{"formula": "HfRh2IrB", "sg": "#123", "xc": "r2SCAN", "wavelength of the dip in reflectivity [nm]": 570, "reflectance at the dip [%]": 41}
{"formula": "TiPd9In2", "sg": "#123", "xc": "r2SCAN", "wavelength of the dip in reflectivity [nm]": 430, "reflectance at the dip [%]": 58}
{"formula": "Zn3Al7", "sg": "#12", "xc": "r2SCAN", "wavelength of the dip in reflectivity [nm]": 690, "reflectance at the dip [%]": 75}
{"formula": "Sc2SbS", "sg": "R-3m", "xc": "r2SCAN", "wavelength of the dip in reflectivity [nm]": 670, "reflectance at the dip [%]": 36}